Calculated properties

At the r2SCAN+SOC level, LaPdBi2 (space group P4/nmm) shows a computed band gap of 0.0 eV.

According to HISS, Ag2GaBO4 (space group I-4) has a volume of 11 Å3/atom.

At the PET-OMat-S (machine-learned potential) level, TiTaHfAl5 (space group P4/mmm) shows an E_form of -0.3 eV/atom.

At the r²SCAN level, LaTi2Ir2 (space group Fmmm) shows a computed band gap of 0.0 eV.

At the GGA-PBEsol level, HfNbMo2N4 (space group P3m1) (remark: doubtful: the average over energy may be far from the value at the Fermi level itself, and can even change the other way) shows a D(E) averaged from about 0.2 eV below to about 0.2 eV above EF of 0.498 states/eV per atom.

According to MACE-MPA-0 (machine-learned potential), W2Nb3C5 (space group P-6m2) has an incompressibility of 362 GPa.

According to B3LYP+SOC, Cd5ZnSe6 (space group P3m1) (lattice parameters set to Cd5ZnS6 values) has a computed direct band gap of 1.951 eV.

At the GGA-PBEsol level, K2Ca2IBr5 (space group Amm2) (remark: doubtful) shows a hole eff. mass (directional harmonic avg.) of 1.281 m₀.

At the r²SCAN level, MgSc2Ag (space group Fm-3m) (on the lattice of MgY2Ag) shows an avg. NN distance rNN of 3.219 Å and a ⟨d⟩ from the Sc site to its 8 NNs of 3.219 Å.

According to vdW-DF, Hf2SnPtSe8 (space group P2/m) has a computed band gap of 0.0 eV.

According to r²SCAN, Sr2AgGa3 (space group P-6m2) has a bulk resistivity at room temperature of 51 uOhm cm.

According to GGA-PBEsol, BaZnOSe (space group P63mc) has an incompressibility of 56 GPa.